When AlVC2 (space group P3m1) is calculated with MACE-MPA-0 (machine-learned potential), the formation energy is 0.05 eV per atom.